Computed values

Q: What does r²SCAN-D4//ωB97X-D3(BJ) give for the O⁻ + SbBr⁺ ion-pair channel of gas-phase SbOBr under electron impact (remark: not checked against measurements)?
A: The thermochemical threshold energy at 0 K is 11.29 eV.

Task: estimate the PBE0-D3(BJ)//ωB97X-D3(BJ) result for the AlCl3⁻ + H2O⁺ ion-pair channel of gas-phase AlCl3(OH2) under electron impact (remark: not checked against measurements).
Answer: thermochemical threshold energy at 0 K 12.06 eV

Q: What does PBE0-D3(BJ)//ωB97X-D3(BJ) give for the gas-phase ion-pair formation e⁻ + Ru(dmbd)(CO)3 → Ru(dmbd)(CO)2⁻ + CO⁺ + e⁻ (dmbd: 2,3-dimethylbutadiene) (remark: not checked against measurements)?
A: The thermochemical threshold energy at 0 K is 14.59 eV.

Task: estimate the B2GP-PLYP-D3(BJ)//ωB97X-D3(BJ) result for the gas-phase dissociative ionization e⁻ + Ni(CO)3(NMe3) → Ni(CO)3 + NMe3⁺ + 2 e⁻ (remark: not checked against measurements).
Answer: thermochemical threshold energy at 0 K 8.96 eV

Task: estimate the B2GP-PLYP-D3(BJ)//ωB97X-D3(BJ) result for the gas-phase dissociative electron attachment e⁻ + Bi(SiH3) → Bi⁻ + SiH3 (remark: not checked against measurements).
Answer: thermochemical threshold energy at 0 K 0.97 eV

Q: What does r²SCAN-D4//ωB97X-D3(BJ) give for the gas-phase dissociative electron attachment e⁻ + W(tBu)Cl5 → WCl5⁻ + tBu (remark: not checked against measurements)?
A: The thermochemical threshold energy at 0 K is -2.60 eV.

Task: estimate the CCSD(T)//ωB97X-D3(BJ) result for the dissociative (e,2e) reaction of gas-phase RuHF2 leading to neutral RuF2 and the H⁺ ion (remark: not checked against measurements).
Answer: thermochemical threshold energy at 0 K 15.91 eV

Task: estimate the CCSD(T)//ωB97X-D3(BJ) result for the gas-phase dissociative electron attachment e⁻ + BMeEt → BEt + CH3⁻ (remark: not checked against measurements).
Answer: thermochemical threshold energy at 0 K 3.05 eV

Task: estimate the CCSD(T)//ωB97X-D3(BJ) result for the dissociative (e,2e) reaction of gas-phase IrCl(OH) leading to neutral Ir(OH) and the Cl⁺ ion (remark: not checked against measurements).
Answer: thermochemical threshold energy at 0 K 16.87 eV

Task: estimate the r²SCAN-D4//ωB97X-D3(BJ) result for the gas-phase dissociative ionization e⁻ + InMe(hfac) → In(hfac)⁺ + CH3 + 2 e⁻ (hfac: hexafluoroacetylacetonato) (remark: not checked against measurements).
Answer: thermochemical threshold energy at 0 K 9.65 eV

Task: estimate the CCSD(T)//ωB97X-D3(BJ) result for dissociative electron attachment to gas-phase WCl3(NH2) yielding WCl2(NH2)⁻ + Cl (remark: not checked against measurements; a ground state's spin is unsure).
Answer: thermochemical threshold energy at 0 K 2.55 eV

Q: What does ωB97M-V//ωB97X-D3(BJ) give for the gas-phase dissociative ionization e⁻ + HfI(NMe2)2 → HfI(NMe2)⁺ + NMe2 + 2 e⁻ (remark: not checked against measurements)?
A: The thermochemical threshold energy at 0 K is 10.47 eV.